When tetragonal MgIn₉Bi₂ [No. 123] is calculated with DFT-r2SCAN, the convex hull distance ΔE_hull is 96 meV atom⁻¹.
We ran DFT-r2SCAN on rhombohedral ZrNb₂Mn₉ [No. 166] and found that its convex hull distance ΔE_hull is 60 meV atom⁻¹.
We ran DFT-r2SCAN on trigonal YAc₃P₂N₆ [No. 164] and found that its convex hull distance ΔE_hull is 12 meV atom⁻¹.
When orthorhombic V₃Ga₂Al [No. 65] is calculated with DFT-r2SCAN, the convex hull distance ΔE_hull is 9 meV atom⁻¹.
When tetragonal MgFe₄Al₈ [No. 139] is calculated with DFT-r2SCAN, the convex hull distance ΔE_hull is 15 meV atom⁻¹.
When orthorhombic HfCrSi [No. 62] is calculated with DFT-r2SCAN, the convex hull distance ΔE_hull is 11 meV atom⁻¹.
We ran r²SCAN+rVV10 on monoclinic Sr₆Bi₂P [No. 14] and found that its convex hull distance ΔE_hull is 79 meV atom⁻¹, its energy of cohesion is 3.21 eV per atom, its mass per unit volume is 4.46 g cm⁻³ and its energy of formation including the spin-orbit interaction is -0.943 eV per atom.
When tetragonal YTiTaIr₂ [No. 119] is calculated with DFT-r2SCAN, the convex hull distance ΔE_hull is 12 meV atom⁻¹.
We ran DFT-r2SCAN on orthorhombic In₅Sn₂Bi [No. 55] and found that its convex hull distance ΔE_hull is 86 meV atom⁻¹.
We ran DFT-r2SCAN on Ca5Ge2P [I4/mcm] and found that its convex hull distance ΔE_hull is 48 meV atom⁻¹ and its energy of cohesion is 3.57 eV per atom.
We ran DFT-r2SCAN on MgCu2-type SmRu₂ and found that its convex hull distance ΔE_hull is 23 meV atom⁻¹.
We ran r²SCAN+U on EuCoF6 [P-1] and found that its convex hull distance ΔE_hull is 67 meV atom⁻¹ and its mass per unit volume is 4.53 g cm⁻³.
We ran DFT-r2SCAN on monoclinic CeSm₅N₆ [No. 12] and found that its convex hull distance ΔE_hull is 0.0 meV atom⁻¹.
When monoclinic V₂OF₇ [No. 7] is calculated with r²SCAN+U+rVV10, the convex hull distance ΔE_hull is 26 meV atom⁻¹.
We ran DFT-r2SCAN on Cr6CoRh5 [Immm] and found that its convex hull distance ΔE_hull is 55 meV atom⁻¹.
When monoclinic Fe₆Al₅Ge [No. 10] is calculated with DFT-r2SCAN, the convex hull distance ΔE_hull is 59 meV atom⁻¹, the total density of states (TDOS) at E_F is 0.26 per eV per atom and the Sommerfeld constant without mass enhancement is 7.4 mJ/(mol K²).
We ran DFT-r2SCAN on Ca3In12Sn [P4/mmm] and found that its convex hull distance ΔE_hull is 58 meV atom⁻¹.
We ran DFT-r2SCAN on tetragonal V₅ZnAl₄ [No. 123] and found that its convex hull distance ΔE_hull is 38 meV atom⁻¹.
We ran DFT-r2SCAN on tetragonal PtIn₄Ga [No. 141] and found that its convex hull distance ΔE_hull is 5 meV atom⁻¹.
We ran DFT-r2SCAN on trigonal Rb₃Cu₂MgCl₉ [No. 164] and found that its convex hull distance ΔE_hull is 42 meV atom⁻¹.
When orthorhombic V₆ZnGa [No. 38] is calculated with DFT-r2SCAN, the convex hull distance ΔE_hull is 44 meV atom⁻¹.
We ran DFT-r2SCAN on orthorhombic La₆GeN₄ [No. 63] and found that its convex hull distance ΔE_hull is 17 meV atom⁻¹, its energy of cohesion is 5.55 eV per atom, its total density of states (TDOS) at E_F is 0.35 per eV per atom, its Sommerfeld constant without mass enhancement is 9.0 mJ/(mol K²) and its mass per unit volume is 6.69 g cm⁻³.
We ran DFT-r2SCAN on orthorhombic URuSi [No. 62] and found that its convex hull distance ΔE_hull is 20 meV atom⁻¹, its energy of cohesion is 6.15 eV per atom, its total density of states (TDOS) at E_F is 0.78 per eV per atom, its Sommerfeld constant without mass enhancement is 5.49 mJ/(mol K²), its mass per unit volume is 11.5 g cm⁻³ and its energy of formation including the spin-orbit interaction is -0.690 eV per atom.
When CaNi2(O2)(PO4)2 [Fddd] is calculated with r²SCAN+U, the convex hull distance ΔE_hull is 42 meV atom⁻¹, the total density of states (TDOS) at E_F is 0.25 per eV per atom, the Sommerfeld constant without mass enhancement is 8.8 mJ/(mol K²) and the mass per unit volume is 3.85 g cm⁻³.
We ran DFT-r2SCAN on tetragonal Nb₅MoMn₄ [No. 123] and found that its convex hull distance ΔE_hull is 87 meV atom⁻¹.
When CoFeTe4 [P21/c] is calculated with DFT-r2SCAN, the convex hull distance ΔE_hull is 47 meV atom⁻¹, the energy of cohesion is 3.16 eV per atom, the total density of states (TDOS) at E_F is 0.26 per eV per atom, the Sommerfeld constant without mass enhancement is 3.66 mJ/(mol K²), the mass per unit volume is 7.77 g cm⁻³ and the energy of formation including the spin-orbit interaction is -0.074 eV per atom.
When orthorhombic V₃Co₂Pt₂ [No. 65] is calculated with DFT-r2SCAN, the convex hull distance ΔE_hull is 123 meV atom⁻¹, the energy of cohesion is 5.28 eV per atom, the total density of states (TDOS) at E_F is 0.76 per eV per atom, the Sommerfeld constant without mass enhancement is 12.60 mJ/(mol K²), the mass per unit volume is 11.83 g cm⁻³ and the energy of formation including the spin-orbit interaction is -0.307 eV per atom.
When Ba5Bi3 [P63/mcm] is calculated with r²SCAN+rVV10, the convex hull distance ΔE_hull is 0.0 meV atom⁻¹, the energy of cohesion is 3.50 eV per atom and the energy of formation including the spin-orbit interaction is -1.141 eV per atom.
When monoclinic Sm₂Cr₂C₃ [No. 12] is calculated with DFT-r2SCAN, the convex hull distance ΔE_hull is 10 meV atom⁻¹.
When monoclinic Cs₆Cl₅ [No. 12] is calculated with r²SCAN+rVV10, the convex hull distance ΔE_hull is 53 meV atom⁻¹, the energy of cohesion is 3.10 eV per atom and the mass per unit volume is 3.20 g cm⁻³.
When tetragonal MgIn₆Sn [No. 123] is calculated with DFT-r2SCAN, the convex hull distance ΔE_hull is 63 meV atom⁻¹.
In the lab, WO2 (P21/c) shows a cohesive energy of 6.71 eV per atom (heats of formation) and a formation enthalpy of -562.8 kJ/mol. In the lab, WO2 (monoclinic, P21/c) shows a density of 10.8 g/cm³ (298 K). When tetragonal WO₂ [No. 109] is calculated with DFT-r2SCAN, the convex hull distance ΔE_hull is 35 meV atom⁻¹, the energy of cohesion is 6.62 eV per atom, the total density of states (TDOS) at E_F is 0.14 per eV per atom, the Sommerfeld constant without mass enhancement is 0.96 mJ/(mol K²), the mass per unit volume is 10.71 g cm⁻³ and the energy of formation including the spin-orbit interaction is -2.049 eV per atom.